With hybrid DFT (HSE06), we obtain for interstitial hydrogen adjacent to a substitutional zirconium impurity at the silicon site in alpha-quartz silicon(IV) oxide (energetically preferred configuration in each charge state) (remark: not checked against measurements) a min eig(Pij), elastic dipole tensor, q = -1, EF − E_VBM = 0 (positive for expansion) of 1.8 eV, an intermediate principal value of the force dipole tensor (elastic dipole, positive for dilation of the crystal) in the -1 charge state, EF at the valence band top of 6.0 eV and a largest principal value of the elastic dipole tensor in charge state -1 with the Fermi level at the VBM (positive for lattice expansion) of 10.1 eV. Calculations on Ni on Al's site in wurtzite AlN (space group P63mc) (charge -2, 1 unpaired electron, no free-carrier scattering, 1e20 defects/cm³) with r2SCAN + T-matrix and Boltzmann transport (remark: this method missed its lab check on dopants that give free carriers; the defect's scattering is probably a little low; leaves out scattering by the defect's spin or reorientation) yield a 300 K lattice thermal conductivity k⊥c of 132 W/m·K and a lattice thermal conductivity along the c axis at 300 K of 128 W/m·K. Calculations on a substitutional nitrogen impurity at the oxygen site adjacent to a substitutional aluminum impurity at the yttrium site in cubic yttrium(III) oxide (q = +2, S = 1/2, 6-fold coordinated Y site with a mean O–Y distance of 2.28 Å, approximate C1 symmetry) with DD-PBE0 on HSE06 geometries yield an integrated spin density summed over all Al sites of 0.00 electrons, an integrated spin density summed over all N sites of 0.77 electrons, an integrated spin density summed over all O sites of 0.23 electrons and an integrated spin density summed over all Y sites of 0.00 electrons. Calculations on the reaction Co(tmeda)Cl2* → CoCl2* + tmeda* on Si-terminated CoSi2(111) precovered with 2.7 N(CH3)2 per nm² (1.49 nm² cell, tmeda: tetramethylethylenediamine) with RPBE//rev-vdW-DF2 (remark: a bond is so stretched that an adsorbate may be little more than its pieces; includes a transfer of charge that depends on the cell, and is probably overstated; DFT didn't follow the whole path; further bonds break past the saddle; the reactant is unbound in this method, so this means little; the top lies below the separated reactants or products) yield an activation barrier relative to the adsorbed reactant of -0.16 eV. With r2SCAN ΔSCF on r2SCAN+rVV10 geometries, we obtain for a C atom (in C12H9Co2O6; bonded to O and Co, and to O and Ru of the surface) of reacted dicobalt hexacarbonyl tert-butylacetylene (split into C12H9Co2O6 (on O and Ru) and H (on Ru)) on Ru(0001) surface with a 1/4 ML p(2×2) oxygen adlayer in hcp hollow sites (coverage = 0.57/nm2) (remark: its lab check passed, but had no case like this; other products may be lower) a binding energy of the C 1s photoemission line (zero at the Fermi level, calibrated using one measured line) of 286.41 eV. Calculations on F diffusion along the coincidence interface of Cu(111) with bcc Ta(110) (surface cell ratio 14:10, misorientation 10.2°, Ta strain ε1 = 3.1%, ε2 = -2.7%) with RPBE (remark: the same calculation in r2SCAN missed its lab check; an idealized interface) yield an activation energy for migration of the F–vacancy pair on Cu sites along [-101] of 1.37 eV, an activation energy for migration of the F–vacancy pair on Cu sites along [1-21] of 1.37 eV, an Em(F_i) along [-101] of 1.09 eV and an Em(F_i) along [1-21] of 1.09 eV. Calculations on the aqueous oxidation of the Si-Sb bond of Si(OH)3-SbH2 (a cluster model of antimony-doped silicon) by H2O2 (3 further explicit waters, etchant at 1 mol/L, multistep oxidation) with r2SCAN-D4/SMD//B3LYP-D4 (remark: this method missed its lab check) yield an overall free-energy barrier ΔG‡ (25 °C, largest climb from the reactants or any earlier minimum) of 53.6 kJ mol⁻¹ and a log₁₀(k_TST/s⁻¹) per bond (25 °C, [etchant] = 1 M) of 3.4. With HSE06 ΔSCF on r2SCAN geometries, we obtain for an O atom (of a hydroxyl; neighbours Ga at 1.94 Å (which has 5 O), In at 2.31 Å (6 O); H at 0.968 Å; 0.97 Å from the defect) at interstitial H (charge +1; as a hydroxyl; nearest metals Ga at 2.4 Å, Ga at 2.6 Å, In at 2.8 Å, In at 3.1 Å and Zn at 3.3 Å) in InGaZnO4 (amorphous, low density, 5.24 g/cm³) (remark: a learned potential made the glass; includes a lasting rearrangement of the glass; without the cell's charged background, about 0.2 eV higher per unit of positive charge) an oxygen 1s core-level binding energy minus its mean value in the film without defects of 1.38 eV. With DD-PBE0 on HSE06 geometries, we obtain for a substitutional molybdenum impurity at the titanium site in tetragonal strontium titanium oxide (charge +1, spin 1/2, about C1 symmetry, nucleus: O with 1 Ti at 1.91 Å, 1 Mo at 2.02 Å and 2 Sr at 2.71 to 2.74 Å, 2.02 Å from the atom with the most spin) (remark: some of the distortion may be the host's own) a ¹⁷O isotropic hyperfine coupling constant of 2.20 MHz, a ¹⁷O anisotropic hfi parameter (A∥ − a)/2 of -4.01 MHz, an oxygen-17 quadrupole coupling constant (QCC) of -1.65 MHz and a Voronoi spin population of the atom of 0.036 electrons. Calculations on an O atom (bonded to 2 In and 2 Zn; 3.91 Å from the defect) at interstitial H (charge -1; as H on metal; nearest metals Zn at 1.6 Å, Zn at 1.7 Å, Zn at 3.2 Å, Zn at 3.2 Å and Zn at 3.2 Å) in amorphous In-Zn oxide (In:Zn = 1:2) with DFT (r2SCAN) (remark: such values missed their lab check; a learned potential made the glass; usually not the lowest form at this charge) yield a ¹⁷O QCC (C_Q) of 1.74 MHz and a quadrupole asymmetry parameter η of 0.77. With r2SCAN+rVV10, we obtain for the etch step (*Si)3CH + Cl(g) → (*Si)3C• + HCl(g) (Cl• taking H) on 4H-SiC(000-1), with one H on each top C atom (0.98 nm² cell) (remark: not checked against measurements; on the hexagonally stacked one of this polytype's two terraces; without the halogen atom's spin-orbit coupling) a reaction energy from the separated reactants to the separated products of -0.21 eV. With DFT (r2SCAN), we obtain for a substitutional cobalt impurity at the hafnium site in HfZrO4 (hafnium zirconate) (space group Cmmm) a dNN(Co–O) at q = +2 of 1.89 Å, a distance of the Co atom from the lattice site, charge +2 of 0.00 Å, a dNN(Co–O) at q = 0 of 1.93 Å, a distance of the Co atom from the lattice site, charge 0 of 0.00 Å, a dNN(Co–O) at q = -3 of 2.11 Å and a distance of the Co atom from the lattice site, charge -3 of 0.00 Å. With PBEsol on r2SCAN+rVV10 geometries, we obtain for a perovskite BaTiO3/BaZrO3 (111) superlattice (1 and 1 cation planes in turn, stress-free, space group Fm-3m, pseudocubic axes a ≤ b ≤ c) (remark: not checked against measurements) an a-axis Born effective charge averaged over the Ba atoms of 2.76 e, a mean barium dynamical effective charge along the b axis of 2.76 e, a mean Born effective charge Z*cc of Ba of 2.76 e, an a-axis Born effective charge averaged over the Zr atoms of 6.72 e, a mean zirconium dynamical effective charge along the b axis of 6.72 e and a mean Born effective charge Z*cc of Zr of 6.72 e. Calculations on antimony on a lattice site adjacent to platinum on a lattice site in diamond cubic elemental silicon (space group Fd-3m) (energetically preferred configuration in each charge state) with DD-r2SCAN (remark: the spin is unsure) yield a relaxation volume in charge state 0 of 10.5 Å^3, a lower bound over defect orientations of the formation energy change per unit tensile biaxial strain in the (001) plane, defect charge 0 of -149 meV/%, a biaxial strain coefficient of the defect formation energy ((001) plane, tensile positive), highest value over all orientations, charge state 0 of -49 meV/%, a strain derivative of the defect formation energy for uniaxial stress along [110] (tensile strain positive), charge state 0, minimum over defect orientations of -95 meV/% and a rate of change of the formation energy with uniaxial-stress tensile strain along [110], q = 0, highest value over orientations of 30 meV/%. Calculations on a Si vacancy near the interface of SiO2 on 4H-SiC(1-100) (5.5 Å into the 4H-SiC from interface 1, at a site bonded to 4 C) with hybrid DFT (HSE06) (remark: one site in one model) yield a net spin moment of the cell at charge -4 of 0.00 μB and a minimum C–C distance across the vacancy (q = -4) of 3.29 Å. With HISS, we obtain for a Ge vacancy near the interface of SiO2 on Si0.75Ge0.25(110) strained to Si (6.8 Å into the Si0.75Ge0.25 from interface 1, at a site bonded to 1 Ge + 3 Si) (remark: one site in one model; one charge is only metastable; a nearby site is lower; a lower state of another sort isn't counted; not converged with the cell's size; the same calculation in HSE06 missed its lab check) a (+1/0) charge transition level above the VBM of Si0.75Ge0.25 of -0.04 eV. With r2SCAN+rVV10, we obtain for a surface Hf atom (bonded to 3 O and 4 F, and to N of the adsorbate; 2.7 Å below the adsorbate-free surface's top heavy atom) beside intact adsorbed N2 on amorphous HfO2 surface with F at an areal density of 6.7 atoms/nm² (coverage = 0.84/nm2) (remark: one small patch, and a learned potential made the glass; the surface is metastable, as it has a lower form) a minimum Hf–O bond length of 1.96 Å, a distance from Hf to its farthest bonded O neighbor of 2.03 Å, a minimum Hf–F bond length of 2.19 Å, a distance from Hf to its farthest bonded F neighbor of 2.64 Å and a Hf–N(ads) bond length of 2.53 Å. With optB88-vdW//rev-vdW-DF2, we obtain for CpH adsorbed on Al-terminated D023-ZrAl3(110) (remark: the same calculation in rev-vdW-DF2 missed its lab check) an energy of adsorption (negative = exothermic) of -1.25 eV and a formation energy with CH4(g) and H2(g) as reference states of 4.73 eV. Calculations on a single Pt adatom at a close-packed step on the V(110) surface with transition-state theory on r2SCAN+rVV10 with PBEsol's prefactor (remark: this method missed its lab check on barriers) yield a per-path rate constant for hopping along the foot of the step at 25 °C of 11000 s⁻¹, a per-path rate constant for hopping along the foot of the step at 100 °C of 470000 s⁻¹, a per-path rate constant for hopping along the foot of the step at 250 °C of 3.5e+07 s⁻¹ and a per-path rate constant for hopping along the foot of the step at 400 °C of 3.9e+08 s⁻¹. With BEEF-vdW on rescaled rev-vdW-DF2 geometries, we obtain for Rh in place of one Ti atom 4.0 Å below the Al-terminated Al3Ti(110) surface (remark: the same calculation in rev-vdW-DF2 missed its lab check on pure metals) a formation energy of substitutional Rh on the Ti site (referenced to the elemental solids) of -0.56 eV. With G0W0@ωB97X-D3(BJ)//ωB97X-D3(BJ), we obtain for gaseous SiO(OH)2 (name: dihydroxooxosilicon) (remark: not checked against measurements) an ionization energy of occupied level 9, counted from the highest, degenerate levels grouped of 20.8 eV, an ionization energy of occupied level 10, counted from the highest, degenerate levels grouped of 28.6 eV and an ionization energy of occupied level 11, counted from the highest, degenerate levels grouped of 33.0 eV. With r2SCAN+rVV10, we obtain for the band of the symmetric C-H stretch of CH3 bonded to Pt (3 modes per cell) at the reacting site after the step Pt(MeCp)Me3 → C9H15Pt* + H* (Pt(MeCp)Me3 dissociates at a C-H bond of the ring's methyl) on bare Ir(111) (1.0 nm² cell) (remark: not checked against measurements; the product may have lower forms) a surface-normal component of the infrared intensity per cell of 24 km/mol. Calculations on an O atom (bonded to 3 Ga; 3.69 Å from the defect) at an O vacancy holding one H (charge +1; as H on metal; the missing O was bonded to 2 Ga and 1 Zn; nearest metals Ga at 1.7 Å, Ga at 2.2 Å, Zn at 2.7 Å, Ga at 2.9 Å and Ga at 3.5 Å) in amorphous In-Ga-Zn oxide (In:Ga:Zn = 1:4:1) with DFT (r2SCAN) (remark: such values missed their lab check; a learned potential made the glass) yield a ¹⁷O QCC (C_Q) of 5.49 MHz and a quadrupole asymmetry parameter η of 0.17. With HSE06 (partly with r2SCAN force constants) + T-matrix, we obtain for interstitial copper in corundum-type gallia (net charge +1 e) (remark: not checked against measurements; the defect's scattering is probably a little low; a charged defect's resonance can depend on the cell's size; rough, as an atom is too loosely held to be harmonic) a f_res,min from the phonon scattering phase shifts, sharp or broad resonance of 1.8 THz. With RPBE on rescaled rev-vdW-DF2 geometries, we obtain for atomic S on the Cu(100) surface (1.7 S atoms/nm², most stable site) (remark: the same calculation in rev-vdW-DF2 missed its lab check on pure metals) a sulfur chemisorption energy (gas reference: H2S minus H2, exothermic negative) of -1.36 eV. With PBEsol on rescaled r2SCAN geometries, we obtain for an extra F atom in amorphous Ti47N33O20 (in one cell, at the highest saddle of the easiest endless path, with nearby atoms Ti 2.01, Ti 2.16, O 2.28, Ti 2.42, Ti 2.47 Å away, without zero-point energy) (remark: not checked against measurements; the glass itself settled at a saddle, which makes this unsure; a cell of the glass isn't fully settled; the settled glass's own saddles weren't calculated, which makes the barrier unsure; for H in metallic glasses such barriers are mostly above the measured ones; a learned potential made the glass) a permeation activation energy (per atom, referenced to gas-phase F2) of -2.20 eV. Calculations on a vacancy on the nitrogen sublattice adjacent to a substitutional manganese impurity at the gallium site in wurtzite gallium mononitride (space group P63mc) (charge 0, spin 5/2, about Cs symmetry, nucleus: Ga with 4 N at 1.91 to 1.96 Å, 3.19 Å from the atom with the most spin, mean of 2 alike) with hybrid DFT (HSE06) (remark: the isotropic part lacks core polarization) yield a ⁶⁹Ga isotropic hyperfine coupling of 8.43 MHz and a b(⁶⁹Ga) (axial hf term, A∥ = a + 2b) of 0.67 MHz. Calculations on a substitutional magnesium impurity at the aluminum site adjacent to a substitutional lanthanum impurity at the aluminum site in alpha-aluminium oxide (space group R-3c) (charge 0, spin 1/2, about C1 symmetry, nucleus: Al with 6 O at 1.85 to 1.97 Å, 1.86 Å from the atom with the most spin) with r2SCAN on HSE06 geometries yield an aluminum-27 nuclear quadrupole coupling eQV_zz/h of 2.26 MHz and a Voronoi spin population of the atom of -0.004 electrons. Calculations on Sb interstitial in a-Ni55W45 (seeded in the largest open-volume sites and relaxed, site-averaged) with DFT (r2SCAN) (remark: a learned potential made the glass) yield a Bader charge of Sb at the saddle point of the lowest-barrier hop of -0.06 e, a Sb Bader volume in the transition state for the lowest-barrier migration hop of 17.8 Å^3, an on-site magnetic moment of antimony at the saddle point of the lowest-activation-energy hop of 0 μB and a d_min(Sb–X), X = any atom, at the lowest-energy-barrier saddle point of 2.40 Å. Calculations on the ligand transfer F* + HBr → Br* + HF, which hands Br to a top In atom (originally bonded to 3 O and 3 F) on fluorinated (111)-oriented slab of bixbyite In2O3 with 3.4 × 10¹⁴ fluorine atoms per cm² (1.78 nm² surface cell) with RPBE//r2SCAN+rVV10 (remark: r2SCAN+rVV10 missed its lab check on barriers; a barrierless path may exist; the reagent may bind far more strongly at the surface's O) yield an activation energy Ea, referenced to the adsorbed state of 0.56 eV. With hybrid DFT (HSE06), we obtain for missing O atom with Se added, near the boundary of amorphous SiO2 on amorphous InGaZnO4 (z = 0.8 Å into amorphous InGaZnO4, with z = 0 at interface 1) (remark: one site in one model; this method missed its lab check) a Fermi-contact term A_iso for Se-77, atom of highest spin density, q = +3 of -45.3 MHz. With r2SCAN + T-matrix, we obtain for titanium on a lattice site in diamond (carbon) (neutral charge state) (remark: not checked against measurements) a f_res,min from the phonon scattering phase shifts, sharp or broad resonance of 7.1 THz.